* the gas-phase reaction AlBr2I → AlBrI + Br: r2SCAN-D4//PBE0-D3(BJ) (remark: not checked against measurements) enthalpy change for the reaction at 298 K 394.7 kJ mol⁻¹
* SiHF2* → SiF2* + H* on W(110): rev-vdW-DF2 silicon-hydrogen distance in the activated complex (bond being broken) 2.03 angstrom, imaginary frequency of the transition state (magnitude, rigid slab) 557 cm^-1, net atomic Bader charges summed over the adsorbate in the transition state -0.65 e, ΔZPE‡ (forward) -0.06 eV